Calculated properties

Within r²SCAN, the (11-20) surface of NiAg2Cu4 [R3m] (5.3 Å film) is found to have a D(E) averaged from about 0.2 eV below to about 0.2 eV above E$_{F}$ of 0.442 states/eV per atom, a spin polarization P close to the Fermi level of -19.17 % and a maximum local spin moment of 0.728 Bohr magnetons.

A neutral Sc-on-V antisite in ScV2Ga4 [I4/mmm] (28-atom cell) was studied in r²SCAN (remark: doubtful: the cells may be in different spin or electronic states, so their differences needn't come from the stated change), where its D(E) averaged from about 0.4 eV below to about 0.4 eV above E$_{F}$ equals 0.411 states/eV per atom, its spin polarization P close to the Fermi level equals -6.17 %, its net μ$_{spin}$ per cell equals 1.436 Bohr magnetons and its maximum local spin moment equals 1.710 Bohr magnetons.

The (010) surface of Ba4SbBr5 [C2/m] (7.4 Å film) was studied in PBEsol, where its computed min. direct gap equals 0.811 eV.

Within PBEsol, Fe5Si [Cmmm] (remark: without LO-TO splitting) is found to have a highest Γ-point phonon frequency of 363 cm⁻¹.

Within r²SCAN, Nb substituting for Hf in HfGaF5 [C2/c] (1 in 4) is found to have a computed widest DOS gap near the Fermi level E$_{F}$ of 1.358 eV and a computed ε(lowest unoccupied) − ε(highest occupied) of 1.332 eV.

RbAgInCl$_{6}$ [C2] was studied in HSE06 (remark: doubtful: the average over energy may be far from the value at the Fermi level itself, and can even change the other way), where its D(E) averaged from about 0.4 eV below to about 0.4 eV above E$_{F}$ equals 0.307 states/eV per atom.

A sheet of HfS$_{2}$Br$_{2}$ [C2/m] (thickness 1 layer) was studied in rev-vdW-DF2, where its E$_{vac}$ − E$_{CBM}$ equals 4.44 eV.

an orthorhombic molybdenum monoboride(100) slab (4.7 Å thick) was studied in r²SCAN, where its average nearest-neighbor distance equals 2.022 Å, its film thickness (nucleus to nucleus) equals 2.993 Å and its shortest interatomic distance d$_{min}$ equals 1.779 Å.

A neutral P monovacancy (VP) (site 4 of 4) in InAl$_{2}$BP$_{4}$ [Pm] (cell size N$_{atoms}$ = 32) was studied in PBEsol, where its computed widest DOS gap near the Fermi level E$_{F}$ equals 0.345 eV and its computed ε(lowest unoccupied) − ε(highest occupied) equals 0.000 eV.

The (10-10) surface of Ca2Ag [P-62m] (14.1 Å film) was studied in GAM (remark: doubtful: it includes the strain energy of another functional's geometry), where its surface energy γ equals 0.65 J m⁻².

Within r2SCAN+SOC, BaAsF [Cmcm] (remark: doubtful: it includes the strain energy of another functional's geometry) is found to have a ΔE$_{f}$ of -2.60 eV per atom.

Within HISS, the (001) surface of Ir5Rh4 [Immm] (11.4 Å film) is found to have a computed energy gap of 0.00 eV.

AgInTeSe [P2$_{1}$] was studied in LDA (remark: doubtful: it includes the strain energy of another functional's geometry), where its ΔE$_{f}$ equals -0.14 eV per atom.

A substitutional W impurity at the vanadium site (W$_{V}$) in zircon scandium orthovanadate (substitution level 1/6) was studied in HSE06 (remark: doubtful: it includes the strain energy of another functional's geometry), where its energy of substitution equals 3.26 eV.

Within PBEsol, a RuSn$_{2}$(100) slab [I4/mcm] (6.4 Å thick) is found to have a surface energy γ of 1.12 J m⁻².

Within SOGGA, a Pd$_{5}$Cu$_{4}$(101) slab [I4/mmm] (6.7 Å thick) (remark: doubtful: it includes the strain energy of another functional's geometry) is found to have a surface energy γ of 1.98 J m⁻².

Within r2SCAN+SOC, a V$_{4}$InC$_{2}$Sb(11$\bar{2}$0) slab [P$\bar{6}$m2] (7.7 Å thick) is found to have a work function of 4.13 eV.

V$_{4}$SiSb$_{2}$ [I4/mcm] was studied in MACE-MPA-0 (machine-learned potential), where its cell volume per atom equals 16.2 Å^3/atom.

CaCu$_{2}$Zn$_{9}$ [P6/mmm] was studied in r2SCAN-L, where its D(E) averaged from about 0.4 eV below to about 0.4 eV above E$_{F}$ equals 0.255 states/eV per atom.

Within HSE06, a neutral As-on-P antisite (AsP) (site 6 of 6) in Ga$_{7}$P$_{6}$As [Cm] (cell size N$_{atoms}$ = 28) is found to have a computed widest DOS gap near the Fermi level E$_{F}$ of 2.143 eV and a computed ε(lowest unoccupied) − ε(highest occupied) of 2.143 eV.

Within rMS-RPBEl, a MnRhP(001) slab [Pnma] (14.0 Å thick) (remark: doubtful: it includes the strain energy of another functional's geometry) is found to have a surface energy γ of 1.49 J m⁻².

Al$_{3}$GaGe$_{4}$O$_{14}$ [P1] was studied in r²SCAN, where its enthalpy of mixing ΔH$_{mix}$ from the C2/c end members Al$_{2}$Ge$_{2}$O$_{7}$ and Ga$_{2}$Ge$_{2}$O$_{7}$ equals 1.558 meV per atom.

A substitutional Ir impurity at the Rh site (IrRh) in Hf$_{3}$Rh$_{2}$In$_{3}$ [P$\bar{6}$2m] (substitution level 1/6) was studied in SevenNet-0 (machine-learned potential), where its energy of substitution equals -0.07 eV.

Within r²SCAN, D024 TiPt3 [P63/mmc] is found to have a D(E) averaged from about 0.4 eV below to about 0.4 eV above E$_{F}$ of 0.503 states/eV per atom.

A neutral C interstitial in YZr3N4 [Pm-3m] (32-atom cell) was studied in r²SCAN, where its largest displacement magnitude among host-lattice atoms equals 0.978 Å.

Within v2-sregTM, polonium(IV) oxide [Fm$\bar{3}$m] is found to have a computed energy gap of 1.65 eV.

Within PBEsol, Fe$_{4}$Pt$_{3}$Cu$_{2}$ [C2/m] is found to have a volumetric mass density of 13.52 g/cm³, an average nearest-neighbor distance of 2.568 Å, an a of 8.458 Å, a length of lattice vector b of 3.697 Å, a c-axis length of 7.834 Å and a conventional unit cell angle β of 110.3 deg.

The (11-20) surface of CoCu2Al4 [R-3m] (6.9 Å film) was studied in PBEsol, where its work function equals 4.34 eV.

a RuIr$_{2}$Cu$_{2}$Al$_{4}$(100) slab [I$\bar{4}$m2] (4.0 Å thick) was studied in HSE12s (remark: doubtful: it includes the strain energy of another functional's geometry), where its surface energy γ equals 0.78 J m⁻².

WSi$_{5}$C$_{5}$N [P1] (distant pair) was studied in HSE06, where its D(E) averaged from about 0.4 eV below to about 0.4 eV above E$_{F}$ equals 0.321 states/eV per atom.

BaMg$_{5}$Al$_{2}$ [Immm] was studied in SOGGA, where its D(E) averaged from about 0.4 eV below to about 0.4 eV above E$_{F}$ equals 0.436 states/eV per atom.

YbIr [Pm$\bar{3}$m] was studied in N12, where its mean Fermi velocity ⟨v$_{F}$⟩ equals 9.965 10⁵ m/s.